First-principles data

zinc blende InP, defect pair of an O substitutional on P and a N substitutional on P, q = +1, point group Cs / PBEsol at r2SCAN's lattice (remark: the structure may be metastable in r2SCAN) / bond length N-In (the shortest at the defect, 64-site cell, one k-point): 2.169 Å / mean distance from O to 3 In neighbours (for the defect's O, 64-site cell, one k-point): 2.209 Å